Computed values

According to r2SCAN ΔSCF on r2SCAN+rVV10 geometries, a surface Al atom (bonded to 3 O and F, and to F of the adsorbate; 3.2 Å below the adsorbate-free surface's top heavy atom) beside reacted F2 (split into 2 × F (on Al)) on amorphous Al₂O₃ bearing 7.2 fluorine atoms per square nanometer (coverage 0.90 per nm²) (remark: its lab check passed, but had no case like this; one small patch, and a learned potential made the glass; the surface is metastable, as it has a lower form; other products may be lower) has a ΔBE(Al 2p3/2) vs. the substrate peak of 0.89 eV, an Al 2p3/2 CLS in the initial-state approximation, relative to the substrate peak of 0.54 eV and a ΔBE_final(Al 2p3/2) vs. substrate peak of 0.35 eV.
According to PBEsol ΔSCF on r2SCAN+rVV10 geometries, an Al atom (in a molecule with no bond to the surface; bonded to 3 C) of intact adsorbed AlEt3 on Ru(0001) surface with a monolayer of hydrogen adsorbed at fcc hollow sites (coverage 0.99 per nm²) (remark: not checked against measurements; a charge-transfer final state, so the main line may lie higher) has a core-level Al 2p3/2 binding-energy shift (relative to Al bonded to 3 C in gaseous AlEt3, after adding the adsorbate-free surface's work function) of -1.73 eV.
At the HSE06 ΔSCF on r2SCAN+rVV10 geometries level, a surface Al atom (bonded to 3 N, and to O of the adsorbate; 1.7 Å below the adsorbate-free surface's top heavy atom) beside intact adsorbed EtOH on AlN(0001) surface with three F atoms per four surface Al atoms (coverage 1.00 per nm²) (remark: its lab check passed, but had no case like this; the slab has an unscreened polarization field; the slab's own field lowers the top's lines by roughly 0.55 eV against the substrate's; a bond of the surface opens) shows a ΔBE(Al 2p3/2) vs. the substrate peak of 0.30 eV.
At the PBEsol ΔSCF on r2SCAN+rVV10 geometries level, an Al atom (bonded to 2 C and Cl, and to O of the surface) of intact adsorbed AlMe2Cl on amorphous HfO₂ bearing 6.7 fluorine atoms per square nanometer (coverage 0.84 per nm²) (remark: not checked against measurements; one small patch, and a learned potential made the glass; the surface is metastable, as it has a lower form) shows an Al 2p3/2 core-electron binding energy shift (ΔCEBE) relative to Al attached to 2 C and Cl in an isolated (CH3)2AlCl molecule of -1.67 eV.
According to r2SCAN ΔSCF on r2SCAN+rVV10 geometries, an Al atom (in C4H10AlO; bonded to O and C, and to 3 O of the surface) of the adsorbed product of the step O-H* + AlMe2(OiPr) → O-AlMe(OiPr)* + CH4 on (001)-oriented monoclinic ZrO₂ after surface hydroxylation (7.5 × 10¹⁴ OH/cm² in bridging sites) (coverage 0.93 per nm²) (remark: not checked against measurements; the product may have lower forms) has an Al 2p3/2 core-level binding energy shift ΔE_B referenced to Al bonded to O and 2 C in the free Al(CH3)2(OiPr) molecule of -1.09 eV, an initial-state part of the Al 2p3/2 shift (relative to Al bonded to O and 2 C in gaseous AlMe2(OiPr)) of 0.27 eV and an Al 2p3/2 final-state (relaxation) shift relative to Al bonded to O and 2 C in gas-phase DMAI of -1.36 eV.
According to PBEsol ΔSCF on r2SCAN+rVV10 geometries, an Al atom (in C3H7AlO; bonded to O, and to 3 O of the surface) of the adsorbed product of the step O-H* + O-AlMe(OiPr)* → (O)2Al(OiPr)* + CH4 (earlier: AlMe2(OiPr) monomer binds at O-H and loses Me as CH4) on hydroxyl-covered hexagonal La₂O₃(0001) bearing 10.0 OH groups per square nanometer (coverage 0.83 per nm²) (remark: not checked against measurements; one of several forms of this termination; the surface is metastable, as it has a lower form; the product may have lower forms; a little less sure, as it converged slowly) has an Al 2p3/2 core-level binding energy shift ΔE_B referenced to Al bonded to O and 2 C in the free Al(CH3)2(OiPr) molecule of -2.91 eV.
At the PBEsol ΔSCF on r2SCAN+rVV10 geometries level, an Al atom (in CH3AlCl; bonded to C and Cl, and to 2 Cl of the surface) of reacted AlMe2Cl (split into CH3AlCl2 (with Cl from the slab, on Cl) and CH3 (on Si)) on α-cristobalite SiO2(101) with 4.9 Cl per nm² (coverage 0.61 per nm²) (remark: not checked against measurements; other products may be lower) shows an Al 2p3/2 core-electron binding energy shift (ΔCEBE) relative to Al attached to 2 C and Cl in an isolated (CH3)2AlCl molecule of -0.35 eV.
According to r2SCAN ΔSCF on r2SCAN+rVV10 geometries, an Al atom (in AlCl2; bonded to 2 Cl, and to 2 Pt of the surface) of the adsorbed product of the step AlCl3 → AlCl2* + Cl* on clean Pt(111) surface (coverage 0.94 per nm²) (remark: not checked against measurements; the program warned about the relaxation's electronic state; the product may have lower forms) has an E_B(Al 2p3/2) + Φ(adsorbate-free surface) − E_B(Al 2p3/2 of Al bonded to 3 Cl in gas-phase AlCl₃) of -3.71 eV, an aluminum 2p3/2 chemical shift (initial-state part, relative to aluminum bonded to 3 Cl in AlCl₃ vapour, after adding the work function of the surface without adsorbates) of -0.73 eV and a final-state (FS) term of the Al 2p3/2 CLS (ref. Al bound to 3 Cl in AlCl₃ gas, adsorbate-free surface WF added) of -2.98 eV.
At the PBEsol ΔSCF on r2SCAN+rVV10 geometries level, an Al atom (bonded to 2 C and Cl, and to Ge of the surface) of intact adsorbed AlMe2Cl on clean Ge(100)-p(2×2) surface with asymmetric dimers (coverage 0.78 per nm²) (remark: not checked against measurements; at best metastable, as a reacted form is lower) shows an Al 2p3/2 core-electron binding energy shift (ΔCEBE) relative to Al attached to 2 C and Cl in an isolated (CH3)2AlCl molecule of -2.78 eV.
At the HSE06 ΔSCF on r2SCAN+rVV10 geometries level, an Al atom (bonded to 3 C, and to N of the surface) of intact adsorbed AlEt3 on clean β-Si₃N₄(0001) surface (coverage 0.67 per nm²) (remark: not checked against measurements; the surface is metastable, as it has a lower form; at best metastable, as a reacted form is lower) shows an Al 2p3/2 binding energy shift with respect to Al bound to 3 C in gas-phase triethylaluminum of 0.46 eV.